DFT results

Crystal  System  Theory  Result
second intermediate of Ta-O bond breaking in the aqueous etching of Ta$_2$O$_5$ by H$_3$PO$_4$ (modeled with the TaO(OH)$_2$-OTaO(OH)$_2$ cluster)  6 further explicit waters, etchant at 1 mol/L, a path on which the metal first binds the new group; at this point: with the bond whole and a new group other than water on the metal  B3LYP-D4/C-PCM  Ta(central)–O(leaving) bond length 2.113 angstrom
intermediate formed when Ta(CH$_3$O)$_5$ undergoes gas-phase ligand exchange with Al(CH$_3$)$_3$ to yield Ta(CH$_3$O)$_4$(CH$_3$) and Al(CH$_3$O)(CH$_3$)$_2$  singlet state, after bond formation but before bond cleavage  ωB97X-D3(BJ)  scissile Ta–O bond distance 2.12 angstrom; Mayer bond order of the Ta–O bond broken in the reaction 0.52; scissile Al–C bond distance 2.08 angstrom; Mayer bond order of the Al–C bond broken in the reaction 0.70; Ta–C distance (bond formed in the reaction) 2.50 angstrom; MBO of the Ta–C bond that forms in the reaction 0.46